First-principles data

According to r2SCAN+SOC, AuTe2Cl (Cmcm, No. 63) (at the r2SCAN equilibrium geometry, lattice constants ordered a < c < b) (remark: without dispersion, so weakly bound layers or chains may lie too far apart; its Fermi surface is small, so slight doping could change this greatly) has a specific Sharvin conductance, (001) plane of 0.0442 ×10¹⁵ S/m², a specific Sharvin conductance, (100) plane of 0.0543 ×10¹⁵ S/m², a specific Sharvin conductance, (010) plane of 0.00702 ×10¹⁵ S/m², a specific Sharvin conductance, (110) plane of 0.0515 ×10¹⁵ S/m², a specific Sharvin conductance, (101) plane of 0.0555 ×10¹⁵ S/m² and a specific Sharvin conductance, (011) plane of 0.0363 ×10¹⁵ S/m².
According to HSE, Hf5CuPb3 (P63/mcm) (r2SCAN structure) has a specific Sharvin conductance, (0001) plane of 0.584 ×10¹⁵ S/m², a specific Sharvin conductance, (10-10) plane of 0.252 ×10¹⁵ S/m², a specific Sharvin conductance, (11-20) plane of 0.253 ×10¹⁵ S/m² and a specific Sharvin conductance, (10-11) plane of 0.490 ×10¹⁵ S/m².
At the GGA-PBEsol level, FeB-type hafnium monosilicide (crystal structure from r²SCAN, cell edges b, c, a in order of increasing length) shows a specific Sharvin conductance, (001) plane of 0.231 ×10¹⁵ S/m², a specific Sharvin conductance, (100) plane of 0.242 ×10¹⁵ S/m², a specific Sharvin conductance, (010) plane of 0.256 ×10¹⁵ S/m², a specific Sharvin conductance, (110) plane of 0.249 ×10¹⁵ S/m², a specific Sharvin conductance, (101) plane of 0.241 ×10¹⁵ S/m² and a specific Sharvin conductance, (011) plane of 0.252 ×10¹⁵ S/m².
According to HSE, Ca3Hg2 (P4/mbm, No. 127) (cell and coordinates from the r²SCAN meta-GGA) has a specific Sharvin conductance, (001) plane of 0.461 ×10¹⁵ S/m², a specific Sharvin conductance, (100) plane of 0.438 ×10¹⁵ S/m², a specific Sharvin conductance, (110) plane of 0.451 ×10¹⁵ S/m², a specific Sharvin conductance, (101) plane of 0.489 ×10¹⁵ S/m² and a specific Sharvin conductance, (111) plane of 0.498 ×10¹⁵ S/m².